| formula | space group | functional | result |
|---|---|---|---|
| tetragonal Mg-Zr-In compound Mg<sub>2</sub>ZrIn<sub>4</sub> | I4/mmm | r2SCAN meta-GGA | Mg–In nearest-neighbor distance 3.07 angstrom; Zr–In nearest-neighbor distance 3.07 angstrom |
| monoclinic NdY<sub>2</sub>In<sub>3</sub>Se<sub>6</sub> (neodymium yttrium indium selenide) | C2/m | r2SCAN+rVV10 | Y–Se nearest-neighbor distance 2.87 angstrom; Nd–Se nearest-neighbor distance 2.94 angstrom; In–Se nearest-neighbor distance 3.22 angstrom |
| monoclinic cobalt distannide | C2/m | r2SCAN meta-GGA | first-neighbor distance r(Co–Co) 2.46 angstrom; Co–Sn nearest-neighbor distance 2.65 angstrom |
| monoclinic K<sub>3</sub>Ag<sub>2</sub>FeCl<sub>9</sub> (potassium silver iron chloride) | C2/m | r2SCAN+U+rVV10 | Fe–Cl nearest-neighbor distance 2.35 angstrom; Ag–Cl nearest-neighbor distance 2.52 angstrom; K–Cl nearest-neighbor distance 3.11 angstrom |
| monoclinic Y-Mg-Ag compound YMgAg<sub>6</sub> | C2/m | r2SCAN meta-GGA | first-neighbor distance r(Ag–Ag) 2.88 angstrom; Mg–Ag nearest-neighbor distance 2.88 angstrom; Y–Ag nearest-neighbor distance 3.00 angstrom |
| Y3Zn3Sn2 | Cmcm | r2SCAN meta-GGA | first-neighbor distance r(Zn–Zn) 2.53 angstrom; Zn–Sn nearest-neighbor distance 2.70 angstrom; Y–Zn nearest-neighbor distance 3.02 angstrom |
| monoclinic La<sub>3</sub>ScSb<sub>4</sub> (lanthanum scandium antimonide) | P2/c | r2SCAN+rVV10 | Sc–Sb nearest-neighbor distance 3.05 angstrom; La–Sb nearest-neighbor distance 3.18 angstrom |
| tetragonal Rb<sub>2</sub>Yb<sub>2</sub>BiP (rubidium ytterbium bismuth phosphide) | P4mm | r2SCAN+rVV10 | Yb–P nearest-neighbor distance 2.86 angstrom; Yb–Bi nearest-neighbor distance 3.16 angstrom; Rb–Bi nearest-neighbor distance 3.59 angstrom; Rb–P nearest-neighbor distance 3.73 angstrom |
| hexagonal Y<sub>6</sub>NiSb<sub>2</sub> (yttrium nickel antimonide) | P-62m | r2SCAN+rVV10 | Y–Ni nearest-neighbor distance 2.83 angstrom; Y–Sb nearest-neighbor distance 3.23 angstrom |
| hexagonal Y-Mg-Cu-Ag compound Y<sub>3</sub>Mg<sub>3</sub>CuAg<sub>2</sub> | P-62m | r2SCAN meta-GGA | Mg–Cu nearest-neighbor distance 2.73 angstrom; Mg–Ag nearest-neighbor distance 2.96 angstrom; Y–Cu nearest-neighbor distance 3.09 angstrom |
| triclinic Li<sub>6</sub>Ni<sub>5</sub>O<sub>10</sub> (lithium nickel oxide) | P-1 | r2SCAN+U | Li–O nearest-neighbor distance 1.84 angstrom; Ni–O nearest-neighbor distance 1.89 angstrom |
| monoclinic GaNb<sub>2</sub>Te<sub>4</sub> (gallium niobium telluride) | P2<sub>1</sub>/c | r2SCAN+rVV10 | Ga–Te nearest-neighbor distance 2.76 angstrom; Nb–Te nearest-neighbor distance 2.81 angstrom |